Simulation summary

Calculations on monoclinic Zn2Ca3P4 (C2/m) with GAM yield a formation energy of -0.47 eV per atom.